Calculated properties

crystal	symmetry	case	method	remark	result	measured
Sn2MgO3	Cmme	-	DFT-LDA	-	V/N 16.9 Å3/atom	-
w-BN	P63mc	-	r2SCAN+rVV10	-	calculated band-gap energy 5.66 eV	BN (phase not stated): band gap = 6.4 eV (300 K, indirect)
tetragonal double perovskite Sr2CdWO6	I4/m	-	DFT (PBEsol)	-	enthalpy of formation -2.44 eV atom⁻¹	-
Sc2Pt3Si2	Pbam	+1.5% biaxial strain in the (010) plane	DFT (PBE)	-	longest Pt bond length in the first coordination shell 2.552 Å; strain perpendicular to the (010) plane -0.994 %	-
SiSn	Imm2	-	r2SCAN meta-GGA	-	Debye characteristic temperature from elastic data 329.3 K	-
3C-SiC	-	+2.4% axial strain in the [110] direction	GLLB-SC	-	calculated band-gap energy 2.20 eV	unstrained SiC (3C, F-43m): band gap = 2.2 eV (298 K)
GaB3N3P	P3m1, #156	constrained to the AlB3N3P lattice	r2SCAN+D3(BJ)	-	mean nearest-neighbour distance 1.680 Å; avg. NN distance at the Ga site (3 neighbors) 1.716 Å	-
Pb2ScNbO6	Pmm2, #25	-	MACE-MPA-0 (machine-learned potential)	-	frequency of the lowest Γ-point optical mode (negative values denote imaginary frequencies) -87.92 cm-1	-
BaSrZr2O6	Pmm2, #25	-	SevenNet-l3i5 (machine-learned potential)	-	modulus of rigidity (Hill average) 73.61 GPa; Young's modulus (Voigt–Reuss–Hill average) 188.0 GPa; Poisson's ratio (Voigt–Reuss–Hill average) 0.277; vL (polycrystal) 6.576 km/s; transverse acoustic velocity vT in polycrystalline form 3.651 km/s; Debye characteristic temperature from elastic data 489.4 K	-
GeSi2O6	C2, #5	+1% axial strain in the [001] direction	rigid-ion Morse (force field)	without LO-TO splitting	highest Γ-point phonon frequency 1051 cm-1	-
LaScAl2O6	R32	-	SevenNet-l3i5 (machine-learned potential)	-	enthalpy of formation -3.19 eV atom⁻¹	-
Ta3Mo3C4	P3m1, #156	+1.6% biaxial strain in (0001), no Poisson relaxation	DFT-LDA	-	calculated band-gap energy 0.00 eV	-
YScP2	P4/mmm, #123	-	DFT-LDA	-	elastic stiffness coefficient c33 247.7 GPa; elastic stiffness coefficient c44 48.84 GPa	-
As2Te3	C2/m, #12	-	PBE+D3(BJ)	-	mean distance between the Te site and its first-shell neighbors 2.885 Å	-
GeSi4C4Sn	P3m1, #156	pressurized to 6 GPa	rev-vdW-DF2	-	ΔV/V0 -5.373 %	-
zincblende AlAs	F-43m, #216	shear strain of +3% between the [001] and [110] directions	DFT (PBE)	-	calculated minimum direct energy gap 1.623 eV	unstrained AlAs (zincblende, F-43m): smallest direct gap = 3.14 eV (300 K, transmission)
Mg4SeTe3	P3m1, #156	-0.75% (0001) biaxial strain	DFT (PBE)	-	E(ε) − E(0) 0.715 meV per atom; half-trace of the in-plane stress tensor (compression negative) -0.472 GPa	-
CdZnS2	P3m1, #156	-	HSE06@PBE	-	calculated band-gap energy 2.44 eV	-
paraelectric LiNbO3	R-3c	+3% uniaxial strain along [1-100], other dimensions held	optB88-vdW	doubtful	electron effective mass 0.55 m0	-
NaLaHfSnO6	I-4, #82	+1.6% [110] uniaxial strain, lateral dimensions fixed	DFT (PBEsol)	-	harmonic average of the effective mass of holes over crystal directions 1.738 m0; E(ε) − E(0) 2.552 meV per atom; tension-positive uniaxial stress 4.238 GPa	-
In4P3As	R-3m	-	r2SCAN meta-GGA	-	average DOS within approximately ±0.2 eV of the Fermi level 0.469 states/eV per atom	-
Na2GeO2	C2/c, #15	-	DFT (PBEsol)	-	electron effective mass 0.81 m0	-
Ge3Si3N8	P-6, #174	-	r2SCAN meta-GGA	-	calculated minimum direct energy gap 3.586 eV	-
PbZn5S3Se3	Cm, #8	-	LAK	-	calculated band-gap energy 1.76 eV	-